Simulation summary

With HSEsol, we obtain for monoclinic BiCu₁₆Zn₈Si₇Te₃₁I in Cm a density of 5.91 g cm⁻³ and an energy above the convex hull of competing phases of 17 meV atom⁻¹. With r2SCAN meta-GGA, we obtain for a hexagonal HfCo₃B₂(202̄1) slab in P6/mmm (treated as non-magnetic) a surface energy of 3.0 J/m2. Calculations on rhombohedral Ag₂₄Si₇BO₃₂ in R3 with r2SCAN meta-GGA yield a formation energy per atom of -1.2 eV/atom. With r2SCAN meta-GGA, we obtain for MgZn2O3 in P21/c a density of 4.55 g cm⁻³, an energy above the convex hull of competing phases of 64 meV atom⁻¹ and an E_coh of 4.20 eV/atom. With r2SCAN meta-GGA, we obtain for tetragonal Zr₅AgHg₂ in P4₂/mcm a formation energy per atom of -0.2 eV/atom. Calculations on tetragonal SnPBr in P4₁ with HSE06 hybrid DFT yield a calculated minimum direct band gap of 1.41 eV. Calculations on the (0001) surface of Ac5Ge3 in P63/mcm with r2SCAN+rVV10 yield a surface energy of 0.8 J/m2. Calculations on tetragonal InBi (indium bismuthide) in P4/nmm with rev-vdW-DF2 yield a density of 8.84 g cm⁻³, an energy above the convex hull of competing phases of -3 meV atom⁻¹ and a density of states at the Fermi energy of 0.26 per eV per atom. With r2SCAN meta-GGA, we obtain for trigonal Ca₂AcPBr₄ in P3m1 a total magnetic moment per atom of 0.0 μ_B/atom. With r2SCAN+rVV10, we obtain for Al2GeSiS6 in Cc a shear modulus of 14 GPa and a Young's modulus E of 36 GPa. Calculations on triclinic Sc₁₇SnSe₁₈S₁₈ in P1̄ with HSE06 hybrid DFT yield a calculated energy band gap of 0.7 eV. Calculations on the (011) surface of LaI2Br in Cmcm with r2SCAN+rVV10 yield a surface energy of 0.1 J/m2.